Computed values

unsupported 8-cation-layer ZrO2 (110) slab cleaved from the monoclinic P21/c phase, NH groups replacing surface oxygen one for one, 1 per 39 Å² on each face by r2SCAN+rVV10 (remark: not checked against measurements) => effective coordination number (ECoN) of cation layer 1, counted from the surface (average of the two surfaces) 5.3, effective coordination number (ECoN) of cation layer 2, counted from the surface (average of the two surfaces) 6.4, effective coordination number (ECoN) of cation layer 3, counted from the surface (average of the two surfaces) 6.7, effective coordination number (ECoN) of cation layer 4, counted from the surface (average of the two surfaces) 6.7